Simulation summary

Within r2SCAN+rVV10, KB₄N₄ (R3̄m, no. 166) is found to have a density of 1.43 g/cm³, an energy above competing phases of 54 meV/atom, a cohesive energy of 6.23 eV/atom and a states at Fermi level of 0.10 per eV per atom.

Within r2SCAN+rVV10, a (202̄1) slab of K₂Hg (P6₃/mmc, no. 194) is found to have a work function of 2.36 eV.

Within r2SCAN, a (301) slab of Pt₃Ge (I4/mcm, no. 140) is found to have a work function of 5.02 eV.

Within BEEF-vdW, La₂Pd (C2/m, no. 12) is found to have a formation energy of -0.53 eV/atom.

Within r2SCAN+rVV10, Sc₄Zr₉S₂₄ (P3̄1m, no. 162) is found to have a net magnetic moment of 0.00 μB/atom.

Within r2SCAN, Cu₂MgHfO₄ (Pnnm, no. 58) is found to have a hole self-trapping energy of 0.19 eV and a depth of the self-trapped hole's level of 0.53 eV.

Within SCAN, C-type Dy₂O₃ is found to have a formation energy of -3.91 eV/atom. When it is measured, the formation enthalpy is -1863.1 kJ/mol (298 K).

Within r2SCAN, La2Th2CN3 (R-3m) is found to have a formation energy of -1.35 eV/atom.